{"compound": "monoclinic C₇H₁₄ClNO₂", "space_group": "P2₁/m", "method": "r²SCAN+rVV10", "nearest neighbours (H–O) [Å]": 1.00, "nearest neighbours (H–N) [Å]": 1.03, "nearest neighbours (C–H) [Å]": 1.09, "nearest neighbours (C–O) [Å]": 1.21, "nearest neighbours (C–N) [Å]": 1.50, "nearest neighbours (H–Cl) [Å]": 2.01}
{"compound": "LiCrS2", "space_group": "P-3m1", "method": "DFT-r2SCAN", "distance to the next valence band of its spin [eV]": 0.00}
{"compound": "tetragonal intermetallic NbMnNi₂", "space_group": "P4/mmm", "method": "DFT-r2SCAN", "site moments (Nb) [μB]": -0.66, "site moments (Mn) [μB]": 2.79, "site moments (Ni) [μB]": 0.03}
{"compound": "monoclinic intermetallic Ag₃Au₈Al₂", "space_group": "P2/m", "method": "DFT-r2SCAN", "resistivity times mean free path along worst axis [×10⁻¹⁶ Ω m²]": 15.6}
{"compound": "orthorhombic Cs₂Zn₃GeAs₄", "space_group": "C222", "method": "r²SCAN+rVV10", "energy of formation [eV/atom]": -0.4}
{"compound": "trigonal Li₂SeBr₆", "space_group": "P-31m", "method": "r²SCAN+rVV10", "mean Bader charge (Li) [e]": 0.90, "mean Bader charge (Se) [e]": 0.87, "mean Bader charge (Br) [e]": -0.45}
{"compound": "tetragonal LiCu₂AsSe₄", "space_group": "I-42m", "method": "DFT-r2SCAN", "electrons per atom (filled shells, Cu 3d)": 9.7, "band centre from the valence band top (filled shells, Cu 3d) [eV]": -2.13, "electrons per atom (filled shells, As 4s)": 1.6, "band centre from the valence band top (filled shells, As 4s) [eV]": -12.66, "electrons per atom (filled shells, As 4p)": 2.8, "electrons per atom (filled shells, Se 4p)": 4.7}
{"compound": "orthorhombic CuCoSiS₄", "space_group": "Imma", "method": "DFT-r2SCAN", "elastic constant (C11) [GPa]": 214, "elastic constant (C12) [GPa]": 51.0, "elastic constant (C13) [GPa]": 83.2, "elastic constant (C22) [GPa]": 218, "elastic constant (C23) [GPa]": 78.3, "elastic constant (C33) [GPa]": 190}